First-principles data

γ′-WCo3 was studied in PBEsol, where its magnetic moment equals 0.1 μ_B/atom. AgYNF (P3m1, no. 156) was studied in LDA, where its D(E) averaged from about 0.2 eV below to about 0.2 eV above E_F equals 0.306 states/eV per atom and its average v_F equals 2.504 10⁵ m/s. PbSnSTe (P4/mmm, no. 123) was studied in revTPSS, where its lowest optical-branch frequency at the BZ center (negative for an imaginary mode) equals -116.6 cm-1. Within LDA, ordered KBr0.5I0.5 (P4/mmm, no. 123) (+2.25% [100]/[001] shear strain) is found to have a calculated smallest direct gap of 3.467 eV.